Calculated properties

According to HSEsol, BaYMnH6 [#216] (remark: without LO-TO splitting) has a highest-frequency Γ mode without LO–TO splitting of 1514 cm^-1.